First-principles data

Formula	Symmetry	Method	Magnetic moment per atom [μB/atom]
LiInSi₂O₆	No. 9	r2SCAN	0.00